First-principles data

With r2SCAN, we obtain for Li4RhBeH4 in P4mm a density of 2.82 g/cm³, an energy above competing phases of 20 meV/atom, a cohesive energy of 2.97 eV/atom and a states at Fermi level of 0.12 per eV per atom. With r2SCAN, we obtain for Ru4B in #187 a density of 11.35 g/cm³, an energy above competing phases of 38 meV/atom, a cohesive energy of 6.38 eV/atom and a states at Fermi level of 0.59 per eV per atom. With r2SCAN, we obtain for rock-salt MgTe (nonmagnetic calculation) a density of 4.79 g/cm³ and a cohesive energy of 2.98 eV/atom. Experimentally, MgTe (phase not stated) has a cohesive energy of 571 kJ/mol (heats of formation). Experimentally, MgTe (wurtzite, P63mc) has a density of 3.85 g/cm³. With r2SCAN+U, we obtain for Fe2O5P in #91 a density of 4.10 g/cm³ and an energy above competing phases of 4 meV/atom. Experiment gives Fe2O5P (Pnma) a density of 4.18 g/cm³ (single crystal, direct density measurement). With r2SCAN+rVV10, we obtain for wurtzite-derived Mg2SbN3 in #36 a density of 4.38 g/cm³, an energy above competing phases of 28 meV/atom and a cohesive energy of 4.05 eV/atom. With r2SCAN+rVV10, we obtain for HfO7N2 in #71 a density of 3.95 g/cm³, an energy above competing phases of 143 meV/atom and a cohesive energy of 4.81 eV/atom. With r2SCAN, we obtain for Fe3Cr5Ba in #164 a density of 5.86 g/cm³, an energy above competing phases of 207 meV/atom, a cohesive energy of 3.51 eV/atom and a states at Fermi level of 0.65 per eV per atom. Calculations on Ni2GaAl3As2 in R3m (no spin) with r2SCAN yield a density of 5.05 g/cm³, a cohesive energy of 3.87 eV/atom and a states at Fermi level of 0.45 per eV per atom.